Calculated properties

a mean-field microkinetic model on optB88-vdW//rev-vdW-DF2 (worse than guessing on published processes) gives WO2Cl2 + CH3CH2I + H2 thermal ALD of W on an W(110) substrate, reactants dosed in the order listed (doses: 10 Pa for 2 s then 100 Pa for 10 s then 100 Pa for 10 s, with 5 s purges) (remark: this model missed its lab check; saturation is unsure, as dense layers rebuild the surface; no growth of W; that may be false, as this functional puts deposition too far uphill) a net W growth per cycle at 100 °C of 0.00 atoms/nm², a net W growth per cycle at 300 °C of 0.00 atoms/nm² and a net W growth per cycle at 400 °C of 0.00 atoms/nm².